Simulation summary

harmonic transition-state theory on optB88-vdW//rev-vdW-DF2 predicts that NHN* → NH* + N* on Ru(0001) (remark: the same calculation in rev-vdW-DF2 missed its lab check on barriers) has a log₁₀ of the forward rate constant kf (s⁻¹) at 200 °C of 6.8, a log₁₀ of the forward rate constant kf (s⁻¹) at 300 °C of 7.9, a log₁₀ of the forward rate constant kf (s⁻¹) at 400 °C of 8.7 and a log10 of the reverse rate constant in s⁻¹ at 300 °C, per site at unit coverages of -11.8. r2SCAN predicts that an In atom (bonded to 5 O and 1 H; to 5 O without the defect; 1.95 Å from the defect) at interstitial H (charge -1; as H on metal; nearest metals Zn at 1.7 Å, In at 2.0 Å, Ga at 2.4 Å, Zn at 3.0 Å and Ga at 3.1 Å) in amorphous InGaZnO4 quenched at 3 K/ps (remark: not checked against measurements; a learned potential made the glass; usually not the lowest form at this charge; without the cell's charged background, about 0.2 eV higher per unit of positive charge; with the core hole its sign may differ) has an In 1s binding energy shift in the initial-state approximation, relative to the In mean in the pristine film of 0.24 eV and an initial-state In 1s core-level shift (CLS) from the same atom's binding energy in the pristine structure of -0.04 eV. r²SCAN on r²SCAN+rVV10 geometries predicts that a surface C atom (bonded to 3 H; 1.0 Å below the adsorbate-free surface's top heavy atom) beside reacted OH (bonded to the surface, from which CH3 came loose) on amorphous SiO2 with 4.1 Si-CH3 per nm² (coverage 0.69 per nm²) (remark: one small patch, and a learned potential made the glass; other products may be lower; less sure, as electrons probably drifted into a level that the hole pulls down) has a Bader charge on C in the core-hole state, including the charge of the hole of -0.77 e and a C local spin moment in the core-ionized state of 0.66 μB. HSE06 gives the Al(Zr) defect in ordered Hf0.5Zr0.5O2 (space group Pc) (polar orthorhombic phase, Hf and Zr in alternate (001) planes, charge +1, spin 1, about C1 symmetry, nucleus: O with 1 Al at 1.93 Å, 2 Hf at 2.13 to 2.42 Å and 1 Zr at 2.32 Å, 2.7 Å from the atom with the most spin) (remark: a lower, rearranged state exists) a ¹⁷O hyperfine coupling (Axx + Ayy + Azz)/3 of -2.28 MHz, an anisotropic ¹⁷O hyperfine coupling constant b (A∥ = a + 2b) of -3.39 MHz, an integrated spin magnetization in the atom's Voronoi volume of 0.038 electrons, a s-orbital spin population in the atom's PAW sphere of 0.001 electrons and a spin-up minus spin-down p occupation in the atom's PAW sphere of 0.035 electrons. RPBE//r²SCAN+rVV10 gives the reaction NH2(surface) + 1/2 Cl2(g) → Cl(surface) + 1/2 N2(g) + H2(g) on AlN(10-10), with one NH2 on each top Al and one H on each top N, after replacing 1.1 NH2 per nm² by Cl (0.93 nm² cell) (remark: not checked against measurements) a mean differential reaction energy over the range from zero to this coverage of -1.09 eV. ωB97M-V//r²SCAN+rVV10 predicts that MeCHO adsorbed on Si(100)-(2×1), with one Cl on each dimer atom (coverage 0.85 per nm², reacted: its O on 1 Si, 1 of its C on 1 Si, inserted into a surface bond, and in the surface 1 Si-Si bond opened) (remark: not checked against measurements; other products may be lower) has an energy of reactive adsorption from the gas phase, negative for exothermic adsorption of -1.29 eV. PW6B95-D3(BJ)//ωB97X-D3(BJ) gives an intermediate in the gas-phase ligand metathesis TiCl4 + AlI3 → TiCl3I + AlClI2 (singlet, with both the old and the new bonds) (remark: not checked against measurements) a ΔH_298 with respect to the isolated reactants of -52.3 kJ mol⁻¹. r2SCAN predicts that boron replacing carbon at the silicon-core 90° Shockley partial basal dislocation in SiC (space group P6_3mc) (4H polytype, Burgers vector 1/3⟨1-100⟩, line along ⟨11-20⟩, glide plane (0001), core structure: glide set, with the double-period reconstruction, one defect per 12.3 Å of line) has a shortest interatomic distance to B at the core in charge state -1 of 1.95 angstrom, a Löwdin Q(B), core site, charge state -1 of -1.08 e, a distance of the lowest-energy site from the dislocation core centre, charge state -1 of 3.1 angstrom and an excess Voronoi volume, in the undecorated dislocation core, of the lowest-energy site for defect charge -1 of 13.0 %. r²SCAN+rVV10 gives the reaction O-[C3H9Si]* + Hf(NMe2)4 → O-Hf(NMe2)3* + [C3H9Si]NMe2 (Hf(NMe2)4 = tetrakis(dimethylamido)hafnium) at a full inhibitor layer of chlorotrimethylsilane (bound by SiMe3Cl + H* → SiC3H9* + HCl; 2.5 per nm²) on amorphous HfO2 with 6.7 OH per nm² (1.19 nm² cell) (remark: an unconfirmed saddle; one patch of a glass that a learned potential made; other bonds change too) a Bader charge on the reacting O atom in the transition state of -1.54 e, a Bader charge on the reacting Si atom in the transition state of 2.95 e, a Bader charge on the reacting Hf atom in the transition state of 2.47 e and a Bader charge on the reacting N atom in the transition state of -1.28 e. rev-vdW-DF2 predicts that Mo(HBr)(NH)Br on Mo/N-terminated β-Mo2N(001) (remark: the program warned about an electronic state) has a N–H bond distance in the adsorbate of 1.02 angstrom. r²SCAN ΔSCF predicts that a Ga atom (with a share of the trapped electrons; neighbours O at 1.84, 1.86 and 1.91 Å; nearest metal Zn at 2.57 Å; 1.65 Å from the defect) at an O vacancy (charge 0; the missing O was bonded to 2 Ga and 1 Zn; nearest metals Zn at 1.6 Å, Ga at 1.6 Å, Ga at 1.6 Å, Ga at 3.1 Å and Ga at 3.3 Å) in amorphous In-Ga-Zn-O (In:Ga:Zn = 1:2:1) (remark: not checked against measurements; a learned potential made the glass) has a Ga 2p core-level binding energy shift relative to the Ga average in the defect-free film of -0.07 eV. PBEsol (partly with r²SCAN force constants) + T-matrix and Boltzmann transport predicts that the Pt(Mg) defect in periclase (MgO) (charge +2, no free-carrier scattering, 1e20 defects/cm³) (remark: the same calculation in r2SCAN missed its lab check on dopants that give free carriers; the defect's scattering is probably a little low) has a mean phonon-defect scattering rate τ⁻¹ at 2 THz from the force-constant perturbation VK alone of 0.048 ns⁻¹, a mean phonon-defect scattering rate τ⁻¹ at 3 THz from the force-constant perturbation VK alone of 0.23 ns⁻¹, a mean phonon-defect scattering rate τ⁻¹ at 4 THz from the force-constant perturbation VK alone of 0.73 ns⁻¹, a mean phonon-defect scattering rate τ⁻¹ at 6 THz from the force-constant perturbation VK alone of 9.7 ns⁻¹, a mean phonon-defect scattering rate τ⁻¹ at 8 THz from the force-constant perturbation VK alone of 61 ns⁻¹ and a mean phonon-defect scattering rate τ⁻¹ at 12 THz from the force-constant perturbation VK alone of 180 ns⁻¹. PBE0-D3(BJ)//ωB97X-D3(BJ) predicts that the gas-phase electron-impact dissociative ionization AlH(AsH3) + e⁻ → H⁺ + Al(AsH3) + 2e⁻ (remark: not checked against measurements; the neutral has a lower form) has a thermochemical threshold at 0 K of 16.46 eV. r²SCAN+rVV10 gives H2 adsorbed on a full inhibitor layer of butylphosphonic acid (bound by BuPO3H2 → PC4H10O3* + ½ H2; 5.4 per nm²) on bare W(110) surface (1.48 nm² cell) a Δμ per cell on adsorption (positive for positive end outward) of -0.05 e Å, a work-function shift on adsorption of 0.05 eV, a zero-point vibrational energy correction to E_ads of 0.15 eV and a molar entropy of adsorption (harmonic) at 250 °C and 1 bar of -124 J/(mol K). r2SCAN predicts that an In atom (with a share of the trapped electrons; neighbours O at 2.09, 2.10 and 2.13 Å; nearest metal Zn at 2.59 Å; 1.66 Å from the defect) at an O vacancy (charge 0; the missing O was bonded to 1 In and 2 Zn; nearest metals In at 1.7 Å, Zn at 1.7 Å, Zn at 2.6 Å, In at 3.5 Å and In at 3.6 Å) in amorphous In-Zn-O with In:Zn = 5:1 (remark: such values missed their lab check, which had only other elements; a learned potential made the glass) has a ¹¹⁵In NMR quadrupolar coupling parameter C_Q of -340 MHz and an asymmetry parameter η of the electric field gradient tensor of 0.32. r2SCAN predicts that F at the [1-10]-tilt Σ11 (113) symmetric grain boundary in fcc Cu (1.18 solute atoms per nm²) (remark: this method missed its lab check) has an E_seg at the most stable site (reference: most stable site in bulk Cu, negative = bound) of -0.47 eV.